DFT results

1. Ti<sub>2</sub>N (111) [P4<sub>2</sub>/mnm] on Sb<sub>2</sub>S<sub>3</sub> (100) [Pnma]: r²SCAN+rVV10 with HSE06 band edges (remark: this method failed a lab check: a barrier's change between two metals on one substrate) n-type barrier height 0.947 eV, p-type barrier height 0.838 eV
2. ZnO (11-20) [P6<sub>3</sub>mc] on a Bi<sub>2</sub>TeO<sub>6</sub> (010) [Cmce] substrate, lattice match 2: r²SCAN+rVV10 with HSE06 band edges VBM of ZnO relative to Bi<sub>2</sub>TeO<sub>6</sub> -0.308 eV, CBM of ZnO relative to Bi<sub>2</sub>TeO<sub>6</sub> -0.753 eV